Calculated properties

Q: What does vdW-DF give for LuTiRu2 (space group Fm-3m) (remark: doubtful: it includes the strain energy of another functional's geometry)?
A: The formation energy referenced to the Pm$\bar{3}$m phases of LuRu and TiRu is 66.01 meV atom⁻¹.